formula & symmetry & case & theory & remark & result \\
\hline
amorphous multicomponent oxide with In, Ga and Zn cations in a mole ratio of 1:2:1 & - & O atom (bonded to 2 Ga and 2 Zn; 3.68 Å from the defect) at an O vacancy (charge 0; the missing O was bonded to 2 Ga and 2 Zn; nearest metals Ga at 1.3 Å, Zn at 1.8 Å, Zn at 2.0 Å, Ga at 2.4 Å and Ga at 3.2 Å) & HSE06 on r2SCAN geometries & such values missed their lab check; a learned potential made the glass; includes a lasting rearrangement of the glass & ¹⁷O quadrupole coupling constant (C_Q) 3.33 MHz \\
a-InGaZnO$_{4}$ surface at a coverage of 6.9 OH/nm² & - & band of the wag of CH2 bonded to C and Zn (mixed with the rock of CH3 bonded to C; one mode per cell) at the reacting site before the step O-H* + O-ZnEt* → (O)2Zn* + C2H6 (earlier: ZnEt2 binds at O-H and loses Et as C2H6), supercell cross-section 1.2 nm² & rev-vdW-DF2 & not checked against measurements; one small patch, and a learned potential made the glass & out-of-plane IR intensity per cell 23 km/mol \\
clean monoclinic ZrO$_{2}$(-111) surface & - & F atom (bonded to Xe, and to Zr of the surface) of intact adsorbed XeF2, surface concentration Γ = 0.75 nm⁻² & r2SCAN ΔSCF on r2SCAN+rVV10 geometries & not checked against measurements; at best metastable, as a reacted form is lower & initial-state contribution to the F 1s core-level shift relative to F bonded to Xe in gas-phase XeF$_{2}$ 0.93 eV \\
CH$_{3}$CH$_{2}$O(ads) on Ir(111) with an initial EtCp coverage of 1.9 per nm² & - & cell cross-section 1.61 nm^2 & rev-vdW-DF2 & - & total net Bader charge summed over the adsorbate atoms -0.48 e; ΔΦ (after minus before adsorption) 0.01 eV; highest harmonic vibrational frequency of the adsorbate 3004 1/cm \\
rhombohedral BaTiO$_{3}$ & R3m, No. 160 & $\mathrm{W_{i}}$ center & r2SCAN with HSE06 band edges & a lower state may be missing; an unsure finite-size correction; the guest may have taken a host atom's site & no-phonon line energy for hole trapping by the defect in charge state +5 2.13 eV; relaxation energy for hole capture in charge state +5 0.60 eV; full width at half maximum of the emission band at 300 K for hole capture at charge +5 0.52 eV \\
the reaction Ru(chd)(CO)3* → Ru(chd)(CO)2* + CO* on Al-terminated RuAl(100) precovered with 22.3 Ru per nm² & - & 1.61 nm² cell, chd: 1,3-cyclohexadiene & rev-vdW-DF2 & the barrier may be too high, as the path starts above the reactants' lowest state; the search may have missed a lower arrangement of the layer & Ru–C distance in the transition state, breaking bond 2.77 Å; imaginary frequency of the transition state (magnitude, rigid slab) 41 1/cm; Q$_{ads}$^TS (Bader, net) -1.22 e; ZPE correction to the forward barrier 0.01 eV \\
TiB2 & P6/mmm & Mn on Ti's site, rich limits set by the pure elements or spontaneous vacancies, ignoring other compounds & RPBE on r2SCAN geometries & not checked against measurements; may not be converged with the cell's size & heat of solution of bulk manganese at the Ti-rich limit 2.89 eV; heat of solution of bulk manganese at the B-rich limit -0.22 eV \\
amorphous Ga-Zn oxide (Ga:Zn = 1:5) & - & Zn atom (bonded to 4 O; 2.73 Å from the defect) at an O vacancy (charge +2; the missing O was bonded to 1 Ga and 2 Zn; nearest metals Ga at 2.4 Å, Zn at 2.7 Å, Zn at 2.7 Å, Zn at 2.7 Å and Zn at 2.8 Å) & r2SCAN meta-GGA & not checked against measurements; a learned potential made the glass; without the cell's charged background, about 0.2 eV higher per unit of positive charge; with the core hole its sign may differ & initial-state ΔBE(Zn 1s) vs. the Zn mean in the defect-free film -0.12 eV; initial-state Zn 1s core-level binding energy shift relative to the same atom in the defect-free structure 0.19 eV \\
siloxane-terminated α-quartz SiO$_{2}$(0001), bare & - & etch step (*O)3SiF + HCl(g) → (*O)2SiClF + *OH (HCl breaking the Si-O back bond; once the site has reacted with 1 HF), supercell cross-section 1.44 nm² & transition-state theory on r2SCAN+rVV10 & this method missed its lab check on barriers & log₁₀[r(1 Torr, 25 °C)/s⁻¹] for reaction from the gas phase (r per free site) -17.2; log₁₀[r(1 Torr, 250 °C)/s⁻¹] for reaction from the gas phase (r per free site) -8.9; log₁₀[r(1 Torr, 600 °C)/s⁻¹] for reaction from the gas phase (r per free site) -4.4; log10(k/s⁻¹) for barrier crossing from the adsorbed state at 25 °C -11.9; log10(k/s⁻¹) for barrier crossing from the adsorbed state at 250 °C -2.2 \\
gaseous TaF5(NCMe) & - & name: (acetonitrile)pentafluorotantalum & ωB97M-V//ωB97X-D3(BJ) & not checked against measurements; the ion may have a lower form & adiabatic electron affinity (AEA) 1.08 eV \\
uncovered (110) surface of GeO$_{2}$ with the rutile structure & - & ordered monolayer of the amine C4H11N (R-NH2 → RNH2*, R = butyl), 2.8 molecules/nm², 1 per cell & BEEF-vdW on rev-vdW-DF2 geometries & not checked against measurements; sensitive to the slab's thickness & per-molecule reaction energy ΔE$_{r}$ (from the uncoated surface and gaseous reactant, ΔE$_{r}$ < 0 favorable) -1.58 eV \\
amorphous In-Ga-O with In:Ga = 1:1 & - & O atom (bonded to 3 In and 1 Ga; 3.49 Å from the defect) at an O vacancy (charge 0; the missing O was bonded to 3 Ga; nearest metals Ga at 1.5 Å, Ga at 1.6 Å, Ga at 2.4 Å, In at 3.4 Å and Ga at 3.4 Å) & HSE06 on r2SCAN geometries & such values missed their lab check; a learned potential made the glass & ¹⁷O quadrupole coupling constant (C_Q) -2.23 MHz \\
SiCl$_{4}$ on Si-terminated Mo$_{3}$Si(110) with 8.9 C atoms per nm² preadsorbed & - & cell cross-section 1.35 nm^2 & rev-vdW-DF2 & the surface itself rearranges; may include a further rebuilding of the surface & maximum Cl–Si bond distance in the adsorbate 2.04 Å \\
gaseous InBr3(OMe2) & - & name: tribromo(dimethyl ether)indium & G0W0@ωB97X-D3(BJ)//ωB97X-D3(BJ) & not checked against measurements & vertical ionization energy from occupied level 8 (counted from the HOMO, degenerate levels as one) 14.6 eV; vertical ionization energy from occupied level 9 (counted from the HOMO, degenerate levels as one) 15.0 eV; vertical ionization energy from occupied level 10 (counted from the HOMO, degenerate levels as one) 15.6 eV; vertical ionization energy from occupied level 11 (counted from the HOMO, degenerate levels as one) 17.7 eV; vertical ionization energy from occupied level 12 (counted from the HOMO, degenerate levels as one) 17.7 eV; vertical ionization energy from occupied level 13 (counted from the HOMO, degenerate levels as one) 18.1 eV \\
zircon-type ZrSiO$_{4}$ & - & $\mathrm{P_{Si}}$ center, charge -2, spin 1/2, about C1 symmetry, nucleus: Si with 4 O at 1.66 to 1.74 Å and 1 P at 2.45 Å, 2.45 Å from the atom with the most spin & r2SCAN on HSE06 geometries & this charge is never the stable one & local spin population from Voronoi analysis 0.034 electrons \\
reconstruction of clean monoclinic HfO$_{2}$(001) in which 2 F were then put in place of O at 0.9 per nm² & - & recoil ejection of HfF from the surface, outward-normal kick to the whole HfF group incl. shared ligands, 6 Hf-O and 1 F-Hf bonds to the surface, Hf 1.42 Å below the highest atom, 1.06 nm² cell, 0 K & r2SCAN meta-GGA & - & mean partial charge from Bader analysis on the oxygen attached to it before momentum transfer -1.28 e \\
amorphous In$_{2}$O$_{3}$ (a-In$_{2}$O$_{3}$) & - & In atom (bonded to 4 O; 2.02 Å from the defect) at an O vacancy (charge 0; the missing O was bonded to 3 In; nearest metals In at 1.9 Å, In at 2.0 Å, In at 2.3 Å, In at 2.5 Å and In at 3.4 Å) & r2SCAN meta-GGA & not checked against measurements; a learned potential made the glass; it may ionize in a larger cell; includes a lasting rearrangement of the glass; with the core hole its sign may differ & initial-state ΔBE(In 1s) vs. the In mean in the defect-free film 0.55 eV; initial-state In 1s core-level binding energy shift relative to the same atom in the defect-free structure 0.49 eV \\
Si3N4 on the polar faces of GaN & - & Ga atom (bonded to 3 N at 1.92 to 1.93 Å; 2.0 Å from the defect's centre; 5.9 Å into the GaN from the interface at the Ga face (0001) of GaN) at an N vacancy (charge +1; 6.0 Å into the GaN from the interface at the N face (000-1) of GaN) in a stack & PBEsol ΔSCF on HSE06 geometries & atoms' shifts narrowly missed their lab check; one small model of the interface & Ga 2p XPS chemical shift relative to the average binding energy inside defect-free GaN 0.53 eV; ΔE$_{init}$(Ga 2p) relative to the mean binding energy inside defect-free GaN 0.95 eV; final-state shift ΔE$_{fin}$(Ga 2p) relative to the defect-free GaN interior mean -0.42 eV \\
gaseous NbCl4(NHtBu)⁺ & - & doublet, cation of: (tert-butylamido)tetrachloroniobium & ωB97X-D3(BJ) & the ion is at best metastable & zero-point vibrational energy 3.918 eV \\
zinc-blende InP & F-43m & P on In's site next to S on P's site, charge +1, C3v symmetry & PBEsol at r2SCAN's lattice & further local modes may be missing & interatomic distance d_P–P from the defect P, averaged over 3 adjacent P atoms (single-k-point calculation, 64-site supercell) 2.280 Å; average S–In bond length (3 bonds of the defect S, 64-site supercell, single k-point) 2.527 Å \\
3R-InSe & - & $\mathrm{Fe_{i}}$ center, at the chemical-potential limit giving the lowest formation energy, Δμ(Fe) = 0 eV (elemental reference) & r2SCAN+rVV10 with HSE06 band edges & a lower state may be missing; not checked against measurements & defect formation energy ΔH$_{D}$,q (q = +2, E$_{F}$ = E$_{V}$) 0.88 eV; defect formation energy ΔH$_{D}$,q (q = +1, E$_{F}$ = E$_{V}$) 1.28 eV; defect formation energy ΔH$_{D}$,q (q = 0, E$_{F}$ = E$_{V}$) 2.24 eV; defect formation energy ΔH$_{D}$,q (q = -1, E$_{F}$ = E$_{V}$) 3.69 eV; defect formation energy at mid-gap 1.85 eV \\
GaN & - & $\mathrm{Al_{Ga}}$–$\mathrm{Li_{Ga}}$ center, M$_{tot}$ = 1 μ_B at q = -1, M$_{tot}$ = 0 μ_B at q = -2 & DD-r2SCAN & such values missed their lab check & Franck–Condon relaxation energy in charge state -1 after a vertical transition from charge state -2 0.67 eV; S$_{HR}$ in charge state -1, from the geometry of charge state -2 16; energy of the effective phonon mode at charge -1, 1D configuration coordinate for the -1/-2 transition 38 meV; Franck–Condon relaxation energy in charge state -2 after a vertical transition from charge state -1 0.83 eV; S$_{HR}$ in charge state -2, from the geometry of charge state -1 17; energy of the effective phonon mode at charge -2, 1D configuration coordinate for the -1/-2 transition 45 meV \\
intermediate of the gas-phase reaction Al(CH3CH(CH3)O)(CH3)2 + Si(OH)3(Si(OH)3) → Al(CH3CH(CH3)O)(Si(OH)3)(CH3) + Si(OH)3(CH3) & - & singlet, whose only reacting bonds are the old Si-Si and the new Si-C; second reactant: a molecular model of an oxygen vacancy, which is an Si-Si bond; surface modeled: silica & PBE0-D3(BJ)//ωB97X-D3(BJ) & not checked against measurements & enthalpy relative to the separated reactants at 298 K -124.1 kJ/mol \\
single V adatom on the Pd(111) surface & - & - & r2SCAN+rVV10 & this method missed its lab check on metal adatoms; functionals disagree on its spin; the slab's magnetism may be an artefact & energy of adsorption from the free atom (negative for stable adsorption) -4.432 eV \\
O interstitial in an amorphous Ga-Zn mixed oxide (Ga:Zn = 5:1 by moles of metal) & - & mean of the values at the individual sites & r2SCAN meta-GGA & a learned potential made the glass; not checked against measurements, and a related check on crystals missed & transition level ε(0/-2) measured from the VBM 0.74 eV \\
the reaction H2* → 2 H* on Si-terminated NiSi2(111) precovered with 7.8 H per nm² & - & 1.15 nm² cell & harmonic transition-state theory on optB88-vdW//rev-vdW-DF2 & the same calculation in rev-vdW-DF2 missed its lab check on clean surfaces' barriers; DFT didn't follow the whole path & lg(k$_{fwd}$/s⁻¹) at 200 °C -2.3; lg(k$_{fwd}$/s⁻¹) at 300 °C -0.3; lg(k$_{fwd}$/s⁻¹) at 400 °C 1.2; common logarithm of the rate constant of the back reaction in s⁻¹ per site, at 300 °C and unit coverages 5.9; log10(s$_{r}$) at 300 °C, with s$_{r}$ the reactive sticking coefficient without blocking by the layer -11.7 \\
zinc-blende ZnS & - & $\mathrm{Au_{Zn}}$ center, q = -1 & r2SCAN meta-GGA & such values missed their lab check, which had only other elements & initial-state chemical shift of the S 2p binding energy with respect to the defect-free host, averaged over 4 atoms located 2.5 Å from the center of the defect -0.65 eV; initial-state chemical shift of the Zn 2p binding energy with respect to the defect-free host, averaged over 11 atoms located 3.8 Å from the center of the defect -0.46 eV \\
antipolar orthorhombic (Pbca) ZrO2 with Sr on 6.25% of the cation sites and W on 6.25% of the cation sites & - & stress-free, one quasi-random Zr28Sr2W2O64 cell & r2SCAN+rVV10 & - & cell volume per cation 34.06 Å^3 \\
Rh(CH$_{2}$CHCH$_{2}$)(CO)* → Rh(CH$_{2}$CHCH$_{2}$)* + CO* over RhSi(011) in the MnP structure type (b < a < c), Si-terminated, carrying 15.2 Si/nm² & - & cell cross-section 1.58 nm^2 & harmonic transition-state theory on optB88-vdW//rev-vdW-DF2 & the same calculation in rev-vdW-DF2 missed its lab check on clean surfaces' barriers; the surface itself rearranges & lg(k$_{fwd}$/s⁻¹) at 200 °C 10.2; lg(k$_{fwd}$/s⁻¹) at 300 °C 10.8; lg(k$_{fwd}$/s⁻¹) at 400 °C 11.3; common logarithm of the rate constant of the back reaction in s⁻¹ per site, at 300 °C and unit coverages 9.3 \\
reaction WH2Cp2* → WH2(Cp)* + (Cp)* on W(110) & - & - & harmonic transition-state theory on RPBE//rev-vdW-DF2 & an adsorbate's ring lies on the surface, and has nearly left its metal; the barrier may be too low, as DFT didn't follow the whole path; the barrier may be far too high, as the path may not begin at the reactant's lowest pose; it probably has a faster way to split & lg(k$_{fwd}$/s⁻¹) at 200 °C 8.7; lg(k$_{fwd}$/s⁻¹) at 300 °C 9.4; lg(k$_{fwd}$/s⁻¹) at 400 °C 9.9 \\
O vacancy with 2 F atoms added near the interface between Al$_{2}$O$_{3}$ and Ge(001) & - & a-Al$_{2}$O$_{3}$, 0.4 Å from interface 1 = upper Ge(001) surface in contact with Al$_{2}$O$_{3}$ & r2SCAN meta-GGA & one site in one model; not checked against measurements & binding energy (positive if bound) relative to 2 separate atoms of interstitial F 5.1 Å into the amorphous Al2O3 (Fermi level at the VBM of Ge) 1.69 eV; binding energy (positive if bound) relative to 2 separate atoms of interstitial F 5.1 Å into the amorphous Al2O3 (Fermi level at mid-gap of Ge) 1.43 eV; binding energy (positive if bound) relative to 2 separate atoms of interstitial F 5.1 Å into the amorphous Al2O3 (Fermi level at the CBM of Ge) 1.16 eV \\
wurtzite AlN & P63mc & O on N's site next to S on N's site, in its lowest form at each charge & HSE06 hybrid DFT & the pair may not be bound; not checked against measurements & change in charged-state formation energy at E$_{F}$ = VBM, q = +2, hydrostatic ΔV/V = -1.5% 229 meV; change in charged-state formation energy at E$_{F}$ = VBM, q = +2, hydrostatic ΔV/V = +1.5% -224 meV; strain-induced shift in formation energy under -2% in-plane biaxial strain on (001), q = +2, E$_{F}$ = E$_{VBM}$ 168 meV; strain-induced shift in formation energy under +2% in-plane biaxial strain on (001), q = +2, E$_{F}$ = E$_{VBM}$ -168 meV; strain-induced shift in formation energy for the lowest-energy defect orientation, uniaxial stress along [100], -1% strain, q = +2, E$_{F}$ = E$_{VBM}$ 19 meV; strain-induced shift in formation energy for the lowest-energy defect orientation, uniaxial stress along [100], +1% strain, q = +2, E$_{F}$ = E$_{VBM}$ -26 meV \\